Calculated properties

Within r2SCAN, an Ag interstitial in trigonal yttrium oxyfluoride (remark: this charge state isn't settled) is found to have a d_NN(Ag–O) at q = +4 of 2.07 angstrom.
Within transition-state theory on PBEsol, the Pt monomer at an A step (square microfacet) on Hf(0001) (remark: the same calculation in r2SCAN+rVV10 missed its lab check on barriers; the prefactor is assumed, and may be tenfold off) is found to have a step-edge exchange rate per path for adatom descent at 25 °C of 0.17 s⁻¹, a step-edge exchange rate per path for adatom descent at 100 °C of 74 s⁻¹, a step-edge exchange rate per path for adatom descent at 250 °C of 74000 s⁻¹ and a step-edge exchange rate per path for adatom descent at 400 °C of 3.4e+06 s⁻¹.
gaseous BH(iPr)2 (name: diisopropylborane) was studied in binary-encounter-Bethe (BEB) theory on Hartree-Fock orbitals with an ωB97M-V threshold (remark: not checked against measurements), where its total electron-impact ionization cross section at 10 eV equals 0.00742 Å², its total electron-impact ionization cross section at 12 eV equals 0.312 Å², its total electron-impact ionization cross section at 15 eV equals 1.69 Å², its total electron-impact ionization cross section at 20 eV equals 5.83 Å², its total electron-impact ionization cross section at 30 eV equals 12.1 Å² and its total electron-impact ionization cross section at 50 eV equals 17.3 Å².
a free-standing rock-salt (Fm-3m) ZnO(100) slab with 8 cation layers (2×2 surface unit cell, area 36 Å², H2O adsorbed on both sides, 2 on each) was studied in r²SCAN on r²SCAN+rVV10 geometries (remark: not checked against measurements), where its energy with respect to bulk wurtzite (P63mc) and gas-phase H2O at 0 K equals 236.6 meV per cation and its E_parent − E_wurtzite, wurtzite being P63mc equals 203.3 meV per cation.
Sc on Al's site in α-Al2O3 (R-3c) (net spin 1 μB at charge +1 and 0 μB at charge 0) was studied in DD-r²SCAN (remark: from an extrapolated curve; such values missed their lab check), where its energy released on relaxing charge state +1 from the equilibrium geometry of charge state 0 to its own equals 1.58 eV and its S (q = +1, from the q = 0 geometry) equals 26.
Within r²SCAN on HSE06 geometries, a Sc substitutional on Mg in rock-salt magnesia (charge 0, spin 1/2, about D4h symmetry, nucleus: O with 6 Mg at 2.09 to 2.11 Å, 4.71 Å from the atom with the most spin, mean of 8 alike) (remark: a mean over unlike nuclei or directions; another electronic state than HSE06's; not a gapped ground state in this method; in a test radical the isotropic part was over 25% off the all-electron value) is found to have an a_iso(¹⁷O) of -6.98 MHz and a ¹⁷O anisotropic hfi parameter (A∥ − a)/2 of -0.06 MHz.
The recoil ejection of Zn from the surface of reconstructed amorphous InGaZnO4 with OH, then OH replaced by Cl at 3.4 per nm² (Zn kicked along the outward surface normal, bonded by 3 Zn-O and 1 Zn-Cl bonds, 1.79 Å beneath the topmost atom, 1.16 nm² supercell, T = 0 K) was studied in RPBE on r²SCAN geometries (remark: not checked against measurements; a learned potential made the glass), where its E_removal (neutral Zn to infinite separation, unrelaxed) equals 5.92 eV.
Within r²SCAN with a full core hole, an O atom (neighbours Ga at 1.88 Å (which has 4 O), Zn at 2.14 Å (4 O), In at 2.14 Å (5 O), In at 2.18 Å (6 O); 2.6 Å from the defect) at an O vacancy (charge 0; the missing O was bonded to 2 In and 2 Zn; nearest metals Zn at 1.4 Å, Zn at 1.5 Å, In at 2.4 Å, In at 2.6 Å and Zn at 3.6 Å) in In-Ga-Zn oxide (amorphous, 3:1:1 metal atomic ratio) (smeared by 1 eV, energy axis anchored to the peak position measured for ZnO) (remark: not checked against measurements; a learned potential made the glass) is found to have an O K-edge absorption cross section at the 1st of 2 peaks of 1.17 Mb and an O K-edge XANES peak height (absolute cross section, 2nd of 2 peaks) of 0.84 Mb.
the transition state of the gas-phase protolysis TiCpCl2F + HF → TiCpClF2 + HCl (reaction path with spin multiplicity 1) was studied in ωB97X-D3(BJ), where its H-Cl distance (forming bond) equals 1.47 angstrom and its H–Cl Mayer bond order (forming bond) equals 0.57.
the elementary step CH3CHCHC(CH3)O* → CH3CCHC(CH3)O* + H* on the Al/Cu-terminated η2-CuAl(001) surface, with cell axes ordered b < c < a was studied in harmonic transition-state theory on rev-vdW-DF2 (remark: this method missed its lab check on barriers), where its log10 of the rate constant of the forward reaction in s⁻¹ at 200 °C equals -0.6, its log10 of the rate constant of the forward reaction in s⁻¹ at 300 °C equals 1.9, its log10 of the rate constant of the forward reaction in s⁻¹ at 400 °C equals 3.7, its log10(k_rev/s⁻¹) at 300 °C, per site at unit coverages equals 8.5 and its log10 of the reaction probability per incident gas molecule at 300 °C equals 0.0.
the reaction Zr(CH3O)(MeCp)2(CH3)* → Zr(cyclo[C(CH3)CHCCHCH])(CH3O)(MeCp)(CH3)* + H* on Al-terminated D023-ZrAl3(110) was studied in r²SCAN+rVV10//rev-vdW-DF2 (remark: this method puts whole depositions too far uphill), where its energy change of the surface reaction, each species adsorbed on its own equals -0.39 eV.
AlN(0001), with NH2 on three in four of the top Al atoms and NH3 on the rest, after adsorbing 2.0 HCl per nm² (1.00 nm² cell) was studied in r²SCAN+rVV10 (remark: a rebuilt layer, which a real surface needn't reach; the polar slab has an unscreened field), where its vacuum-referenced VBM of the slab's upper half equals -5.74 eV and its LUMO level of the upper half of the slab relative to vacuum equals -1.32 eV.
An O atom (neighbours Ga at 1.82 Å (which has 4 O), Ga at 1.83 Å (4 O), In at 2.11 Å (6 O)) in In-Ga-Zn oxide (amorphous, 3:2:1 metal atomic ratio) (pristine structure from quench run 4, 1 eV line broadening, absolute energy scale set by the measured peak of ZnO) was studied in LAK with a full core hole on r²SCAN geometries (remark: not checked against measurements; a learned potential made the glass), where its O K-edge absorption cross section at the 1st of 3 peaks equals 0.63 Mb, its O K-edge XANES peak height (absolute cross section, 2nd of 3 peaks) equals 1.30 Mb and its maximum cross-section of the 3rd of 3 peaks in the O K-edge absorption spectrum equals 0.36 Mb.
Within r²SCAN+rVV10, one Cl atom on free-standing graphene with a 21.8° tilt boundary of pentagons and heptagons (at its landing site) is found to have a highest harmonic vibrational frequency of the guest (sheet fixed) of 199 1/cm, a harmonic vib. freq. of the guest (2nd highest, frozen host) of 130 1/cm and a 3rd highest harmonic normal-mode frequency of the guest with all host atoms frozen of 100 1/cm.
a polar o-phase (Pca21) Hf0.5Zr0.5O2 (101) film with 8 layers of metal ions and vacuum on both sides (bare slab strained biaxially to -3%, with c as the polar axis and Hf planes alternating with Zr planes) was studied in r²SCAN+rVV10 (remark: not checked against measurements; it may have no barrier to the lower form; only metastable), where its average bond length d_avg of O coordinated to 2 metal atoms at the surface with positive polarization charge equals 2.02 angstrom, its mean QTAIM charge of O with 2 nearest-neighbour cations at the polarisation's positive face equals -1.32 e, its average bond length d_avg of O coordinated to 3 metal atoms at the surface with positive polarization charge equals 2.15 angstrom and its mean QTAIM charge of O with 3 nearest-neighbour cations at the polarisation's positive face equals -1.31 e.
interstitial O in amorphous Ga-Zn oxide (Ga:Zn = 1:1) (at a site where it rests at charge 0 as a peroxide ion, with O bonded to Ga at 1.92 Å, Ga at 1.93 Å, and O bonded to Zn at 2.04 Å, Zn at 2.13 Å, Fermi level at the conduction band minimum, against ½O2) was studied in HISS (remark: a learned potential made the glass; not checked against measurements, and a related check on crystals missed; one site in one model; may include the glass's own relaxation; includes a lasting rearrangement of the glass), where its E_form, charge state -2 equals -2.68 eV.
Within HSE06, a pair made of a Mg substitutional on Ga and a Ca substitutional on Ga in α-gallium(III) nitride (ground-state structure at each charge state q) (remark: the pair may not be bound; not checked against measurements) is found to have a defect level E(-1/-2) − E_v, hydrostatic strain with ΔV/V₀ = -1.5% of 1.322 eV, a defect level E(-1/-2) − E_v, hydrostatic strain with ΔV/V₀ = +1.5% of 1.292 eV, a (-1/-2) charge transition level above the VBM at -2% biaxial strain in the (001) plane of 1.266 eV, a (-1/-2) charge transition level above the VBM at +2% biaxial strain in the (001) plane of 1.204 eV, a thermodynamic transition level (-1/-2) relative to the valence band maximum, uniaxial stress along [100] giving -1% strain, energetically preferred orientation of 1.264 eV and a thermodynamic transition level (-1/-2) relative to the valence band maximum, uniaxial stress along [100] giving +1% strain, energetically preferred orientation of 1.278 eV.
A W substitutional on Mo in MoC (molybdenum monocarbide) (P-6m2) was studied in r2SCAN (remark: not checked against measurements), where its dissolution energy of W with elemental bulk W and Mo as reference states equals -0.03 eV.
gaseous GaH2(NiPr2) (name: (diisopropylamido)dihydridogallium) was studied in G0W0@ωB97X-D3(BJ)//ωB97X-D3(BJ) (remark: not checked against measurements), where its E_B of occupied level 2 (numbered from the HOMO, degenerate levels grouped) equals 10.6 eV, its E_B of occupied level 3 (numbered from the HOMO, degenerate levels grouped) equals 11.0 eV, its E_B of occupied level 4 (numbered from the HOMO, degenerate levels grouped) equals 11.8 eV, its E_B of occupied level 5 (numbered from the HOMO, degenerate levels grouped) equals 12.1 eV, its E_B of occupied level 6 (numbered from the HOMO, degenerate levels grouped) equals 12.6 eV and its E_B of occupied level 7 (numbered from the HOMO, degenerate levels grouped) equals 12.9 eV.
Within r2SCAN, an O atom (bonded to 4 Zn; 2.62 Å from the defect) at interstitial H (charge -1; as H on metal; nearest metals Zn at 1.7 Å, In at 1.9 Å, Zn at 2.2 Å, Zn at 3.3 Å and Zn at 3.3 Å) in In-Ga-Zn oxide (amorphous, 5:1:6 metal atomic ratio) (remark: such values missed their lab check; a learned potential made the glass; usually not the lowest form at this charge) is found to have a ¹⁷O QCC (C_Q) of 0.99 MHz and an electric field gradient asymmetry parameter of 0.24.
Within r²SCAN+rVV10 on rev-vdW-DF2 geometries, an ordered monolayer of the thiol C7H8S (R-SH → RS* + H*, R = benzyl, H* on a surface anion) on bare anatase TiO2(101) (3.45 molecules per nm², 2 per cell) (remark: this kind of calculation missed its lab check; such changes were mostly too negative; protons moved, so the layer isn't quite the equation's product) is found to have a coating-induced vacuum level shift without band bending of -1.52 eV.
Ge diffusion by exchange with a vacancy in RhSi (rhodium silicide) (Pnma) (replacing silicon, paired with a silicon vacancy, b the shortest and c the longest axis) was studied in r2SCAN (remark: not checked against measurements), where its solute–vacancy binding energy (positive = attractive) equals 0.10 eV.
Within PBEsol, the band of the C-C stretch of CH3 bonded to C (mixed with the N-C stretch of CH2 bonded to C and N; the lower in wavenumber of 2 such; one mode per cell) at the reacting site after the step O-H* + (O)2Hf(NEtMe)2* → (O)3Hf(NEtMe)* + HNEtMe (earlier: Hf(NEtMe)4 binds at O-H and loses NEtMe as HNEtMe, then the grafted group loses NEtMe as HNEtMe to another O-H) on amorphous SiO2 slab bearing 4.1 OH per square nanometer of surface (cell area 1.5 nm²) (remark: not checked against measurements; one small patch, and a learned potential made the glass; the product may have lower forms; rough, from few k-points) is found to have an IR band intensity per simulation cell (sum over both field directions parallel to the surface) of 0.7 km/mol.
Within r²SCAN-D4/SMD//B3LYP-D4, the aqueous oxidation of the Si-Si bond of SiF3-SiH2PH2 (a cluster model of phosphorus-doped silicon) by H2O2 (3 more waters included explicitly, 1 mol dm⁻³ etchant, oxidation proceeds stepwise) (remark: this method missed its lab check) is found to have a reactant-complex free energy at 25 °C, referenced to the free reactants of 21.1 kJ mol⁻¹, a free energy of the Si–O bond-forming transition state TS1 relative to the isolated reactants at 25 °C of 31.6 kJ mol⁻¹, a free energy of intermediate 1 (adduct) at 25 °C with respect to the separated reactants of 25.2 kJ mol⁻¹, a ΔG of the second intermediate vs. separated reactants (adduct, 25 °C) of 19.5 kJ mol⁻¹, a relative Gibbs free energy G_rel of TS3 versus separated reactants, Si-O formation, Si-Si and O-O bond breaking and H transfer, 25 °C of 8.9 kJ mol⁻¹ and a G(product complex) − G(separated reactants) at 25 °C of -524.0 kJ mol⁻¹.
Within rev-vdW-DF2, Ru(CH2CHCHCH2)(PhEt) adsorbed on Ru(10-15) precovered with 1.2 PhEt per nm² (1.69 nm² cell, PhEt: ethylbenzene) (remark: an adsorbate's ring lies on the surface, and has nearly left its metal) is found to have a shortest ruthenium-ruthenium bond from adsorbate to surface of 2.49 angstrom, a minimum adsorbate–surface C–Ru distance of 2.14 angstrom, a longest C–C bond in the adsorbed species of 1.53 angstrom and a longest Ru-C bond length in the adsorbate of 2.27 angstrom.
Cl substituting for Se in an isolated 2H-WSe2 monolayer biaxially compressed by 2% was studied in HSE06 (remark: such values missed their lab check), where its donor level (1+/0) above E_v equals 1.40 eV, its donor level (1+/0) below E_c equals 0.75 eV, its vacuum-aligned ε(+1/0) equals -4.00 eV, its acceptor level (0/1−) above E_v equals 1.97 eV, its acceptor level (0/1−) below E_c equals 0.18 eV and its vacuum-aligned ε(0/-1) equals -3.44 eV.
A Hg substitutional on In in bixbyite indium sesquioxide (6-coordinate In site, mean In–O bond length 2.19 Å, spin-only moments 0 μB (charge +1) and 1 μB (charge 0)) was studied in DD-r²SCAN (remark: a lower electronic state was found; such values missed their lab check), where its vertical emission energy for radiative electron capture at charge state +1 equals 1.20 eV and its vertical electron photoionization energy of the defect in charge state 0 equals 3.18 eV.
Within PBEsol on r²SCAN+rVV10 geometries, a ferroelectric o-phase (Pca21) ZrO2 (111) layer between two grounded Ru (0001) contacts (6 cation planes thick, hcp Ru strained to fit the film, abrupt single-domain model, polarization counted from cubic fluorite, with 1 O removed for each outermost cation at its top interface, polarized toward the top interface) (remark: not checked against measurements) is found to have an internal electric field along the film normal (positive along the polarization) of -1.8 MV/cm.
F on O's site in amorphous Ga-Zn oxide (Ga:Zn = 1:5) (mean over sites) was studied in DD-PBE0 (remark: a learned potential made the glass; not checked against measurements; a lower hop is often missed; one hop doesn't show how mobile it is), where its lowest barrier to a single site-to-site hop of F, q = +1 equals 1.40 eV.
Within LDA on r²SCAN+rVV10 geometries, a shorted capacitor of tetragonal (P4mm) PbZr0.5Ti0.5O3 (001) between Ir-ended IrAl(001) electrodes (16 cation planes thick, ending in (Zr,Ti)O2 below and PbO above, ordered alloy, CsCl-type IrAl strained to fit the film, abrupt single-domain model, polarized away from the top interface) (remark: not checked against measurements; the electrode is strained by up to 5.7%; carriers spilled into the film in r2SCAN+rVV10, so barriers and fields reflect a pinned band edge, not the interface) is found to have an internal electric field along the film normal (positive along the polarization) of -4.4 MV/cm.
the oxidation of the Ge-Si bond in the SiGe cluster model GeH(SiH3)2-SiH3 by aqueous peracetic acid (1 M etchant, 3 extra explicit solvent waters, competing path to the lowest found, oxidation in multiple steps) was studied in PBE0-D3(BJ)/SMD//B3LYP-D4 (remark: this method missed its lab check; rough, as a constrained structure stands in for a saddle; ωB97M-V's barriers for Ge and SiGe are far above those from measured etch rates), where its ΔG‡(25 °C, largest rise from reactants or any earlier minimum) equals 93.5 kJ mol⁻¹.
Co_i in amorphous As2Se3 (net charge +1, Fermi energy at midgap, cell average over ground-state sites) was studied in r2SCAN (remark: not checked against measurements; a learned potential made the glass; the guest binds to a flaw of the glass in some cells), where its solution energy with respect to elemental bulk Co equals 0.14 eV and its solution energy with a gas-phase Co atom as reference equals -4.49 eV.